When CsTlTeF$_{6}$ (P3, No. 143) is calculated with r2SCAN meta-GGA, the formation energy is -2.39 eV atom⁻¹.
We ran r2SCAN meta-GGA on SmMnB$_{4}$ (Pbam, No. 55) and found that its partial DOS of Sm 5d states at E$_{F}$ per eV and Sm atom is 0.22, its partial DOS of Mn 3d states at E$_{F}$ per eV and Mn atom is 0.78 and its partial DOS of B 2p states at E$_{F}$ per eV and B atom is 0.12.